Compound	Space group	System	Functional	Result
Li2ZrO3	C2/c	-	HSE	calculated minimum direct band gap 5.98 eV
PrCuGe2	Cmcm	(111) slab	r²SCAN	work function φ 3.63 eV
ZnAlSbTe	Pmn2_1	(010) slab	r2SCAN+rVV10	surface energy σ 0.40 J m-2
MgAl5	P6/mmm	-	r2SCAN+rVV10	V/N 18.5 Å³/atom